{"formula": "CoPS", "sg": "Pmn21, orthorhombic", "case": "+2% [100] uniaxial strain", "xc": "optB88-vdW", "strain energy per atom [meV atom⁻¹]": 3.643, "uniaxial normal stress (compression negative) [GPa]": 4.357}